Formula, Space group, Method, r2SCAN high-frequency relative permittivity, observed
NaTaXe2Cl6, "Fm-3m, No. 225", r²SCAN, 3.03, -
Cs2BaSnTe4, I-42m, r²SCAN, 5.64, -
Ti2NbO2N3, "C2/m, No. 12", r²SCAN, 9.04, -
RbNaTe, "P4/nmm, No. 129", r²SCAN, 3.85, -
barite-type strontium fluoroberyllate, -, r²SCAN, 2.12, -
tetragonal LiYO2, -, r²SCAN, 3.53, -
fluorite-type SrCl2, Fm-3m, r²SCAN, 2.79, "electronic permittivity 2.72 (fluorite, low temperature)"
La4MgO6Te, "P4/mmm, No. 123", r²SCAN, 5.26, -